First-principles data

Y2In3AlN6 (space group Cm); WC; electron effective mass 0.09 m_e
ZnGePAs (space group P3m1); GGA-PBEsol; volume 21.2 Å^3/atom
ZrTi2GeO8 (space group P-1), on the lattice of ZrHfTi2O8; GGA-PBE; computed direct band gap 1.278 eV
Hf2ZrTiN4 (space group P2/m); GGA-PBEsol; a 5.452 Å; lattice constant b 3.157 Å; unit-cell parameter c 5.456 Å; calculated density 10.36 g/cc; mean nearest-neighbour distance 2.217 Å; cell angle beta (conventional cell) 109.6 degrees
chalcopyrite CuAlS2 (space group I-42d), +2% uniaxial strain along [100]; GLLB-SC; electron effective mass 0.24 m_e; vs measured: unstrained CuAlS2 (I-42d): electron mass 0.12 m_e (single crystal, exciton reflectivity analysis)
AsF5 (space group I4/m), -1.6% isotropic strain within the (001) plane; PBE+D3 (remark: doubtful: it relaxed to a cell whose proportions differ from the given one's by over 8%); computed energy band gap 3.06 eV
NbCd (space group Pmma), +0.5% isotropic strain within the (001) plane; r²SCAN; volume 19.2 Å^3/atom
HfZrS3Se (space group P3m1); optB88-vdW (remark: without LO-TO splitting); ω_max(Γ) 325 cm^-1